Calculated properties

At the r2SCAN+SOC level, electrons in InPSeS3 (P1) shows a 300 K Seebeck coefficient when doped to 1e+18 carriers per cubic centimeter of -528 μV/K, a 300 K Seebeck coefficient when doped to 1e+19 carriers per cubic centimeter of -332 μV/K, a 300 K Seebeck coefficient when doped to 1e+20 carriers per cubic centimeter of -158 μV/K and a 300 K Seebeck coefficient when doped to 1e+21 carriers per cubic centimeter of -65 μV/K. At the HSE06+SOC level, p-type transport in layered antiperovskite Li7O2Br3 shows a 300 K Seebeck coefficient when doped to 1e+18 carriers per cubic centimeter of 688 μV/K, a 300 K Seebeck coefficient when doped to 1e+19 carriers per cubic centimeter of 490 μV/K, a 300 K Seebeck coefficient when doped to 1e+20 carriers per cubic centimeter of 293 μV/K and a 300 K Seebeck coefficient when doped to 1e+21 carriers per cubic centimeter of 119 μV/K. According to HSE06+SOC, p-type transport in Bi4Ti3O12 (I4/mmm) has a 300 K Seebeck coefficient when doped to 1e+18 carriers per cubic centimeter of 527 μV/K, a 300 K Seebeck coefficient when doped to 1e+19 carriers per cubic centimeter of 329 μV/K, a 300 K Seebeck coefficient when doped to 1e+20 carriers per cubic centimeter of 133 μV/K and a 300 K Seebeck coefficient when doped to 1e+21 carriers per cubic centimeter of 19 μV/K. According to HSE06+SOC, electrons in MgCd3S4 (P-43m) has a 300 K Seebeck coefficient when doped to 1e+18 carriers per cubic centimeter of -292 μV/K, a 300 K Seebeck coefficient when doped to 1e+19 carriers per cubic centimeter of -120 μV/K and a 300 K Seebeck coefficient when doped to 1e+20 carriers per cubic centimeter of -32 μV/K. At the r2SCAN+SOC level, p-type transport in La3TiP5 (P63/mcm) (remark: The undoped crystal's own electrons and holes change the coefficient by 10 μV/K or more up to 10²¹ per cm³ at 300 K, up to 10²¹ at 600 K and up to 10²¹ at 900 K, and the second set's often at heavier doping and lower temperature too. Those values hang on the overlap, and on giving electrons and holes the same relaxation time. r2SCAN can close a real gap. HSE06 gives these bands no gap) shows a 300 K Seebeck coefficient when doped to 1e+18 carriers per cubic centimeter of 12 μV/K, a 300 K Seebeck coefficient when doped to 1e+19 carriers per cubic centimeter of 12 μV/K, a 300 K Seebeck coefficient when doped to 1e+20 carriers per cubic centimeter of 11 μV/K and a 300 K Seebeck coefficient when doped to 1e+21 carriers per cubic centimeter of 6 μV/K. At the HSE06+SOC level, n-type conduction in Zr2Al4C5 (R-3m) shows a 300 K Seebeck coefficient when doped to 1e+18 carriers per cubic centimeter of -10 μV/K, a 300 K Seebeck coefficient when doped to 1e+19 carriers per cubic centimeter of -10 μV/K, a 300 K Seebeck coefficient when doped to 1e+20 carriers per cubic centimeter of -10 μV/K and a 300 K Seebeck coefficient when doped to 1e+21 carriers per cubic centimeter of -9 μV/K. According to r2SCAN+SOC, p-type transport in LaBiO3 (Pnma) has a 300 K Seebeck coefficient when doped to 1e+18 carriers per cubic centimeter of 532 μV/K, a 300 K Seebeck coefficient when doped to 1e+19 carriers per cubic centimeter of 335 μV/K, a 300 K Seebeck coefficient when doped to 1e+20 carriers per cubic centimeter of 153 μV/K and a 300 K Seebeck coefficient when doped to 1e+21 carriers per cubic centimeter of 41 μV/K. At the HSE06+SOC level, p-type transport in perovskite BaSnO3 shows a 300 K Seebeck coefficient when doped to 1e+18 carriers per cubic centimeter of 729 μV/K, a 300 K Seebeck coefficient when doped to 1e+19 carriers per cubic centimeter of 531 μV/K, a 300 K Seebeck coefficient when doped to 1e+20 carriers per cubic centimeter of 335 μV/K and a 300 K Seebeck coefficient when doped to 1e+21 carriers per cubic centimeter of 151 μV/K. At the HSE06+SOC level, holes in Sr2Zn2Sb2O (P63/mmc) shows a 300 K Seebeck coefficient when doped to 1e+18 carriers per cubic centimeter of 309 μV/K, a 300 K Seebeck coefficient when doped to 1e+19 carriers per cubic centimeter of 137 μV/K and a 300 K Seebeck coefficient when doped to 1e+20 carriers per cubic centimeter of 44 μV/K. According to r2SCAN+SOC, holes in BaGaAlSe4 (P4/nbm) has a 300 K Seebeck coefficient when doped to 1e+18 carriers per cubic centimeter of 522 μV/K, a 300 K Seebeck coefficient when doped to 1e+19 carriers per cubic centimeter of 331 μV/K, a 300 K Seebeck coefficient when doped to 1e+20 carriers per cubic centimeter of 175 μV/K and a 300 K Seebeck coefficient when doped to 1e+21 carriers per cubic centimeter of 60 μV/K. At the HSE06 level, n-type conduction in ErAgS2 (I41md) shows a 300 K Seebeck coefficient when doped to 1e+18 carriers per cubic centimeter of -328 μV/K, a 300 K Seebeck coefficient when doped to 1e+19 carriers per cubic centimeter of -147 μV/K and a 300 K Seebeck coefficient when doped to 1e+20 carriers per cubic centimeter of -39 μV/K. According to r2SCAN+SOC, n-type conduction in AsSeS (P21) (remark: The undoped crystal's own electrons and holes change the coefficient by 10 μV/K or more up to 10¹⁸ per cm³ at 900 K, and the second set's often at heavier doping and lower temperature too. Those values hang on the gap, and on giving electrons and holes the same relaxation time. r2SCAN usually makes a gap too narrow. HSE06 gives these bands a gap of 1.90 eV) has a 300 K Seebeck coefficient when doped to 1e+18 carriers per cubic centimeter of -583 μV/K, a 300 K Seebeck coefficient when doped to 1e+19 carriers per cubic centimeter of -386 μV/K, a 300 K Seebeck coefficient when doped to 1e+20 carriers per cubic centimeter of -198 μV/K and a 300 K Seebeck coefficient when doped to 1e+21 carriers per cubic centimeter of -54 μV/K.